Simulation summary

## diamond-cubic silicon, Al_{i} diffusion, q = +1
RPA+ on r²SCAN's orbitals results
remark: r2SCAN's gap at that k-point is only 0.29 eV in one structure, and the RPA is unsure at small gaps
energy barrier E_mig for migration at least along [1 0 -1]: 1.21 eV

## rock-salt magnesium oxide, vacancy-mediated C diffusion on the O sublattice, q = 0, unpaired electrons: 2
HSE06 results
remark: If the spin changes on the way, to 0 unpaired electrons, the barrier in r2SCAN could be as low as 3.45 eV; If the spin changes on the way, to 0 unpaired electrons, the barrier in HSE06 could be as low as 3.22 eV
E_mig for 3D diffusion: 3.92 eV
max. ETS over solute jumps: 3.18 eV

## β-silicon nitride, B_{i} diffusion, q = -1
CCSD(T) embedded in RPA+ results
remark: this method missed its lab check
migration barrier along [0 0 1]: 0.95 eV

## α-PbO (P4/nmm), Pb migration by the vacancy mechanism, charge: 2, path: the easiest
r²SCAN+rVV10 on a learned potential's paths results
E_mig: 1.09 eV

## diamond-cubic carbon, vacancy-mediated S diffusion on the C sublattice, q = 0
r²SCAN results
remark: The program warned of excitonic_instability at the lowest form or on the highest hop, so an electronic state may not be the lowest
E_mig for 3D diffusion: 8.01 eV
max. ETS over solute jumps: 8.01 eV

## tetragonal strontium titanate, Al_{i} diffusion, q = +3
HSE06 results
E_mig for 3D diffusion: 0.42 eV

## orthorhombic disilicon dinitride oxide, Al_{i} diffusion, q = +1
RPA+ on HSE06's orbitals results
remark: this method missed its lab check
migration barrier along [0 0 1]: 0.63 eV

## anatase titanium dioxide, vacancy-mediated F diffusion on the O sublattice, q = +3
r²SCAN results
remark: The guest and the vacancy have formal charges of one sign, so they may repel, and be kept together only by the definition; The lowest form's or the saddle's largest moves, in the smaller cell and then in HSE06, add up to over 0.8 Å, so HSE06's value is less sure
E_mig for 3D diffusion: 1.46 eV
max. ETS over solute jumps: 0.67 eV

## bixbyite indium oxide, Sb_{i} diffusion, q = +5
r²SCAN results
remark: In r2SCAN a form with the displaced host atom further from the guest, or the host further rearranged, lies up to 1.4 eV below the lowest compact form; this method missed its lab check
barrier to long-range migration in 3D: 1.81 eV

## wurtzite aluminum nitride, vacancy-mediated Ga diffusion on the Al sublattice, q = -3
RPA+ on HSE06's orbitals results
remark: this method missed its lab check
migration barrier in the (0 0 1) plane: 2.17 eV

## Ni1 O8 S2 Sr1 (No. 148), migration of the Sr vacancy, ion charge: 2, path: the easiest
HSE06 on a learned potential's paths results
E_mig: 3.06 eV

## Ag2CdSiS4 (Pmn21), Ag migration by the interstitial mechanism, charge: 1, path: the easiest
HSE06 on a learned potential's paths results
E_mig: 0.21 eV